SnHf₂O₆ in P3̄m1 / r2SCAN+rVV10 / crystallographic density D_x 8.65 g/cm3 / energy above the lowest-energy combination of other phases 263 meV/atom / energy of cohesion 6.73 eV atom⁻¹
MoTi₂As₅ in C2/m / r2SCAN+rVV10 / crystallographic density D_x 6.66 g/cm3 / energy above the lowest-energy combination of other phases 67 meV/atom / energy of cohesion 4.50 eV atom⁻¹ / N(E_F) 0.13 per eV per atom
WTaNaN₄ in P2₁/m / r²SCAN / crystallographic density D_x 7.86 g/cm3 / energy above the lowest-energy combination of other phases 34 meV/atom / energy of cohesion 5.97 eV atom⁻¹
BeNiSi in P6̄2m / r²SCAN / crystallographic density D_x 5.16 g/cm3 / energy of cohesion 4.53 eV atom⁻¹ / N(E_F) 0.163 per eV per atom
ZrYLiON₂ in R3m / r2SCAN+rVV10 / crystallographic density D_x 4.98 g/cm3 / energy above the lowest-energy combination of other phases 42 meV/atom / energy of cohesion 6.31 eV atom⁻¹
Pd₂NiO₅ in P2₁/c / r2SCAN+U / crystallographic density D_x 7.03 g/cm3 / energy above the lowest-energy combination of other phases 35 meV/atom
Al₂GaCo in Cm, non-spin-polarized / r²SCAN / crystallographic density D_x 5.30 g/cm3 / energy of cohesion 4.01 eV atom⁻¹ / N(E_F) 0.227 per eV per atom
Lu2NiO4 in P21/c / r2SCAN+U / crystallographic density D_x 9.52 g/cm3
MnCa₂BaPHF₄ in P4/nmm / r²SCAN / crystallographic density D_x 3.89 g/cm3 / energy above the lowest-energy combination of other phases 26 meV/atom / energy of cohesion 4.75 eV atom⁻¹
MgGa6GeAs8 in F-43m / r²SCAN / crystallographic density D_x 4.95 g/cm3 / energy above the lowest-energy combination of other phases 40 meV/atom / energy of cohesion 3.24 eV atom⁻¹ / N(E_F) 0.01 per eV per atom
Cs₄CNI₃ in R3m / r²SCAN / crystallographic density D_x 4.10 g/cm3 / energy above the lowest-energy combination of other phases 49 meV/atom / energy of cohesion 3.40 eV atom⁻¹
Zn₄Fe₄LaSr₃As₈ in P4mm / r²SCAN / crystallographic density D_x 6.01 g/cm3 / energy above the lowest-energy combination of other phases 73 meV/atom / energy of cohesion 3.53 eV atom⁻¹ / N(E_F) 0.30 per eV per atom